Compound  Space group  Method  Conduction-electron plasma energy [eV]
Ca4Au5Ge3  Cm, No. 8  r2SCAN, from the optical spectrum  2.71
Ca3ZnAl  Cmcm  r2SCAN, from the optical spectrum  3.81